Simulation summary

[MGGAC] ZrWSi (100) surface (#62), t_film = 10.4 Å: work function φ = 3.17 eV
[GGA-PBEsol] MnPt₄Fe₅ (#83): degree of spin polarisation around E_F = -33.29 %, largest on-site spin moment = 3.321 Bohr magnetons
[r2SCAN meta-GGA] Sc₄Ru₂GaSn (#166): DOS near E_F (about ±0.4 eV) = 0.479 states/eV per atom
[mBEEF] Rb2HgGeSe4 (I-4), (100) surface, 7.7 Å film (remark: doubtful: it includes the strain energy of another functional's geometry): surface formation energy = 0.16 J/m2
[DFT-LDA] TiCoSi4 (R-3m), (11-20) surface, 5.4 Å film: DOS near E_F (about ±0.2 eV) = 0.607 states/eV per atom
[r2SCAN+D3(BJ)] GaB₃N₂P₂ (#8), silicon replacing gallium (3-fold site), on 1 of 4 sublattice sites (remark: doubtful: a label or description may not fit the structure that was computed): lattice parameter a = 12.06 Å, b-axis lattice constant = 2.876 Å, unit-cell edge length c = 10.04 Å
[PET-MAD-S 1.6 (machine-learned potential)] InGaBSb₃ (#44): isotropic shear modulus μ (Hill approximation) = 30.92 GPa, Young's modulus (Voigt–Reuss–Hill average) = 78.74 GPa, Voigt-Reuss-Hill Poisson ratio ν_VRH = 0.273, Vickers hardness (empirical model) = 4.669 GPa, longitudinal acoustic velocity (polycrystalline average) = 4.128 km s⁻¹, polycrystalline transverse sound velocity = 2.305 km s⁻¹
[HSE12s] Ca₅Mg (#123), neutral magnesium vacancy, cell size N_atoms = 24: DOS near E_F (about ±0.4 eV) = 0.884 states/eV per atom
[optB88-vdW] Hf₂Ta₂Se₇Te (#6), neutral tantalum vacancy (site 2 of 2), cell size N_atoms = 24: DOS near E_F (about ±0.4 eV) = 0.339 states/eV per atom
[GGA-PBEsol] Sc₅Si₃ (#193), iron replacing silicon, on 1 of 12 sublattice sites: DOS near E_F (about ±0.4 eV) = 0.748 states/eV per atom
[r2SCAN+SOC] HfZr₃N₄ (110) surface (#123), t_film = 6.8 Å (remark: doubtful: it includes the strain energy of another functional's geometry): surface formation energy = 1.56 J/m2
[GGA-PBEsol] In6N4PAs (P3m1), neutral In vacancy (site 3 of 6), 36-atom cell: calculated occupied-unoccupied gap = 0.000 eV
[HSE06 hybrid DFT] Pb₃CdS₄ (100) surface (#44), t_film = 8.1 Å: surface formation energy = 0.18 J/m2
[PBEsol+D3] RbLiBr2 (Immm), (100) surface, 4.3 Å film: ionisation energy = 6.23 eV
[r2SCAN meta-GGA] Mg₂La₃Ag (#12), zirconium replacing lanthanum (next to 4 Ag, 6 La and 4 Mg), on 1 of 12 sublattice sites: DOS near E_F (about ±0.4 eV) = 0.996 states/eV per atom
[HSEsol] InGaTe₂ (#156): calculated minimum direct band gap = 0.917 eV
[r2SCAN meta-GGA] Hf₄Zr₂S₃ (#2): DOS near E_F (about ±0.4 eV) = 0.317 states/eV per atom, isotropic shear modulus μ (Hill approximation) = 62.79 GPa, Young's modulus (Voigt–Reuss–Hill average) = 163.1 GPa, mixing enthalpy with respect to P3̄m1 Zr₂S and P3̄m1 Hf₂S = 2.151 meV atom⁻¹, Voigt-Reuss-Hill Poisson ratio ν_VRH = 0.298, longitudinal acoustic velocity (polycrystalline average) = 4.842 km s⁻¹
[SevenNet-0+D3(BJ) (machine-learned potential)] NaInSi₂O₆ clinopyroxene (001) surface, t_film = 7.7 Å: surface formation energy = 1.40 J/m2
[r2SCAN+rVV10] Ba₃Y₂MoO₉ (#164), neutral yttrium antisite on the barium site (site 1 of 2), cell size N_atoms = 30: total spin magnetic moment of the cell = 1 Bohr magnetons, largest on-site spin moment = 0.304 Bohr magnetons
[AM05] NiAl3 (Pnma), Sn substituting for Ni, 1 in 8 (remark: doubtful: it includes the strain energy of another functional's geometry): ΔE_sub = 3.59 eV
[r2SCAN meta-GGA] Cs₂HgClBr₃ (100) surface (#71), t_film = 13.6 Å: calculated minimum direct band gap = 1.943 eV
[rev-vdW-DF2] Ga6S6TeSe2 (C2/m): enthalpy of formation = -0.52 eV atom⁻¹
[r2SCAN meta-GGA] PdCuAl2 (P4/mmm), neutral Cu-on-Pd antisite, 32-atom cell, from the pure elements: formation energy E_f = 1.48 eV
[MACE-MPA-0 (machine-learned potential)] Cs₂Sr₄BiSbO₁₀ (#12): enthalpy of formation = -2.18 eV atom⁻¹